Simulation summary

[vdW-DF-cx] Au2Ag3In3 (Pmm2), -1.5% uniaxial strain along [100]: DOS within ~0.2 eV of E_F = 0.261 states/eV per atom
[vdW-DF-C09] Mn3Ni3Sn2 (Amm2), (001) plane strained biaxially by +1.2%: DOS within ~0.2 eV of E_F = 0.913 states/eV per atom, spin polarisation of the electronic states near the Fermi level = -9.78 %, largest local spin magnetic moment μ_spin = 2.223 Bohr magnetons
[r²SCAN] SrPd2Ga2 (I4/mmm): DOS within ~0.2 eV of E_F = 0.531 states/eV per atom
[RPBE] Ni2PClBr2, 2D sheet: DOS within ~0.2 eV of E_F = 0.409 states/eV per atom, spin polarisation of the electronic states near the Fermi level = 7.29 %, largest local spin magnetic moment μ_spin = 0.858 Bohr magnetons
[GGA-PBEsol] PtPdGeSi (Pm), uniaxial strain ε = +1.6% along [100]: DOS within ~0.2 eV of E_F = 0.274 states/eV per atom, strain energy per atom = 1.605 meV atom⁻¹, axial stress under uniaxial loading (tensile positive) = 2.172 GPa
[GGA-PBE] Mo3RuNi2Si3 (P3m1), (0001) plane strained biaxially by +0.5%: DOS within ~0.2 eV of E_F = 0.298 states/eV per atom, strain energy per atom = 0.671 meV atom⁻¹, ⟨σ_∥⟩ (tension positive) = 1.631 GPa
[GGA-PBEsol] ordered Mn3In0.5Ga0.5N (P4/mmm), (001) plane strained biaxially by -3%: DOS within ~0.2 eV of E_F = 0.719 states/eV per atom, spin polarisation of the electronic states near the Fermi level = -32.69 %, largest local spin magnetic moment μ_spin = 2.276 Bohr magnetons, strain energy per atom = 33.74 meV atom⁻¹, ⟨σ_∥⟩ (tension positive) = -17.85 GPa
[GGA-PBE] TiN (P-6m2): DOS within ~0.2 eV of E_F = 0.642 states/eV per atom, average Fermi velocity = 2.765 10⁵ m/s, spin polarisation of the electronic states near the Fermi level = 38.14 %, largest local spin magnetic moment μ_spin = 0.329 Bohr magnetons
[PBE+D3(BJ)] CdZnSi (P-6m2): DOS within ~0.2 eV of E_F = 0.399 states/eV per atom
[GGA-PBE] Ca2TiMoO6 (I4/m), on the lattice of Sr2TiMoO6: DOS within ~0.2 eV of E_F = 0.408 states/eV per atom, spin polarisation of the electronic states near the Fermi level = 24.95 %
[TPSS] Pt (Im-3m): DOS within ~0.2 eV of E_F = 0.950 states/eV per atom, average Fermi velocity = 6.959 10⁵ m/s
[GGA-PBEsol] AgSbS2 (Pmmm), (001) plane strained biaxially by +0.8%: DOS within ~0.2 eV of E_F = 0.526 states/eV per atom, average Fermi velocity = 5.365 10⁵ m/s, strain energy per atom = 0.530 meV atom⁻¹, ⟨σ_∥⟩ (tension positive) = 0.464 GPa
[RPBE] VFeIrGe (F-43m) (remark: not the ground state): DOS within ~0.2 eV of E_F = 0.645 states/eV per atom, average Fermi velocity = 2.054 10⁵ m/s, spin polarisation of the electronic states near the Fermi level = 51.23 %, largest local spin magnetic moment μ_spin = 1.954 Bohr magnetons
[GGA-PBE] Ag3Cu3SnGe (Pmm2), on the lattice of Ag3Cu3SnSb: DOS within ~0.2 eV of E_F = 0.309 states/eV per atom
[GGA-PBEsol] h-YFeO3 (P63/mmc), (0001) plane strained biaxially by +3% (remark: not the ground state): DOS within ~0.2 eV of E_F = 0.475 states/eV per atom, spin polarisation of the electronic states near the Fermi level = 21.08 %, largest local spin magnetic moment μ_spin = 3.035 Bohr magnetons, strain energy per atom = 10.28 meV atom⁻¹, ⟨σ_∥⟩ (tension positive) = 4.532 GPa
[r²SCAN] rock-salt LaAs (Fm-3m), -3.6% biaxial strain in the (001) plane, other dimensions held (remark: doubtful): DOS within ~0.2 eV of E_F = 0.063 states/eV per atom
[PW91] KNi2Se2 (I4/mmm): DOS within ~0.2 eV of E_F = 1.117 states/eV per atom
[GGA-PBEsol] NbTi5C2N2 (C2): DOS within ~0.2 eV of E_F = 0.601 states/eV per atom
[GGA-PBEsol] fcc Ag (remark: doubtful): DOS within ~0.2 eV of E_F = 0.277 states/eV per atom
[GGA-PBEsol] SrSn3 (Pm-3m) (remark: doubtful): DOS within ~0.2 eV of E_F = 0.346 states/eV per atom, average Fermi velocity = 5.141 10⁵ m/s
[GGA-PBEsol] LuCuSn (P63mc), +0.8% biaxial strain in the (10-10) plane: DOS within ~0.2 eV of E_F = 0.155 states/eV per atom, strain energy per atom = 1.133 meV atom⁻¹, ⟨σ_∥⟩ (tension positive) = 1.315 GPa
[r²SCAN] PtSi (P213): DOS within ~0.2 eV of E_F = 0.196 states/eV per atom
[LDA (VWN)] NiAs-type CrTe, under +3.6% shear between [1-100] and [0001]: DOS within ~0.2 eV of E_F = 0.673 states/eV per atom, spin polarisation of the electronic states near the Fermi level = 37.79 %, largest local spin magnetic moment μ_spin = 3.492 Bohr magnetons [experiment: unstrained CrTe (NiAs type, P63/mmc): ordered moment 2.45 μB (for Cr)]
[LDA] TiSSe (P63mc): DOS within ~0.2 eV of E_F = 0.284 states/eV per atom